First-principles data

As dangling-bond defect (backbonds to one As, one Ga and one In) with the dangling-bond As exchanged for O, near the interface of Al<sub>2</sub>O<sub>3</sub> on As-terminated In<sub>0.5</sub>Ga<sub>0.5</sub>As(001), 1.3 Å into the In0.5Ga0.5As from interface 2, the lower As-terminated (001) face of In0.5Ga0.5As against Al2O3 / r2SCAN (remark: one site in one model; the defect moves or rebonds away from this site; not checked against measurements) / passivation reaction energy (negative if exothermic) exchanging atoms with O2 molecules and grey As (Fermi level at mid-gap of In0.5Ga0.5As) -1.19 eV